First-principles data

[r2SCAN+rVV10] Ti3TaVO11 (#11): B0 = 109 GPa
[the study of a defect (r2SCAN+rVV10, against HSE06's band edges)] CdBeTe2 (#122), interstitial H atom (H(i)): ΔHf of the defect at EF = E_VBM + Eg/2 in its most favorable growth limit = 1.70 eV
[r²SCAN] PbLaRhTiO6 (#146) (remark: with spin-orbit coupling): ΔE vs. competing phases = 42 meV per atom
[PBEsol] Zr5As3O (P63/mcm): ρ_calc = 7.74 g/cc, ΔE vs. competing phases = 31 meV per atom, electronic density of states at the Fermi level N(EF) = 0.40 per eV per atom
[r²SCAN] TiMoC2 (#166): shear modulus G = 219 GPa, Young's modulus = 531 GPa
[PBEsol] BaSc8As4Se6 (#10): formation enthalpy = -1.65 eV per atom
[G0W0 from r2SCAN] Na2Si4O9 (#37): calculated G0W0 band gap = 8.56 eV
[r2SCAN+rVV10] Zr2N2Te (Pnma): calculated band gap = 0.41 eV
[r²SCAN] ZnSi4N4 (#14): shear modulus G = 57 GPa, Young's modulus = 140 GPa
[r²SCAN] (100) Tb4MgNi surface (#216), spin polarisation off: surface energy σ = 1.11 J m-2
[r2SCAN+U] (11-2) CrTiTaO6 surface (#7) (remark: with the H2O split): adsorption energy for H2O bound to a cationic metal or metalloid centre = -2.08 eV, E_ads(H2O) − E_ads(NH3) on a metal or metalloid ion = -0.27 eV
[r²SCAN] MgHfB4 (#71): shear modulus G = 189 GPa, Young's modulus = 433 GPa
[r²SCAN] (001) Hf6Cd4Tl2N3 surface (#12), slab: large: O adsorption energy (r2SCAN) = 0.23 eV
[r²SCAN] HgZr4N3 (#194), spin polarisation off: formation enthalpy = -1.47 eV per atom
[r2SCAN+rVV10] ZnAl2Se4 (I-4), (121) surface: surface energy σ = 0.76 J m-2
[r²SCAN] CaCoRuSi2 (#129): B0 = 110 GPa
[r²SCAN] CuZnTi4N3 (P3m1): formation enthalpy = -1.34 eV per atom
[HSE06] Sr3Pd2O5 (#71): calculated band gap = 1.46 eV
[HSE06] Ca5InGe9O24 (#8): formation enthalpy = -2.09 eV per atom
[r²SCAN] Hf (#38): formation enthalpy = 0.10 eV per atom
[r²SCAN] (110) Pb2HfO4 surface (#135): valence band maximum below the vacuum level = 5.10 eV
[PBEsol] V2WCr2As4 (#12): shear modulus G = 92 GPa, Young's modulus = 229 GPa
[r2SCAN+rVV10] TaNCl (#166): volume = 16.0 Å³/atom
[r²SCAN] MnRh2ZnSb (#129): B0 = 121 GPa
[band alignment in G0W0 (on r2SCAN's bands)] Tl3CaHgTa3O14 (R-3m), (11-20) surface (remark: from the mean of two faces 0.5 eV apart; a learned potential puts a cut that couldn't be used 0.10 J/m² lower): quasiparticle ionisation energy (IE) from G_0W_0 = 8.22 eV, E_vac − E_CBM (G0W0, most stable face) = 6.17 eV
[r2SCAN+rVV10] BaIrO5 (#2): calculated band gap = 0.12 eV
[r2SCAN+rVV10] NbMo3O8 (#1): volume = 11.1 Å³/atom
[r2SCAN+rVV10] HgZn3TeSe3 (#160): shear modulus G = 22 GPa, Young's modulus = 60 GPa
[r²SCAN] Cu2NiAlS4 (#111): ρ_calc = 3.97 g/cc, ΔE vs. competing phases = 30 meV per atom, E_coh = 4.14 eV per atom, electronic density of states at the Fermi level N(EF) = 0.49 per eV per atom
[r²SCAN] FeRuPtGe (#31): maximum local moment m_max = 3.22 Bohr magnetons, magnetisation μ0M = 0.85 T, Fermi-level spin polarization magnitude = 19 %, energy of the lowest non-ferromagnetic order relative to the ferromagnetic state = 92 meV per magnetic atom
[r²SCAN] Ta2FeOsAl2 (P21/m): average vacancy-set energy = 2.53 eV
[r2SCAN+rVV10] SrI2 (#164): hole self-trapping energy = 0.13 eV, depth of the hole polaron level = 1.20 eV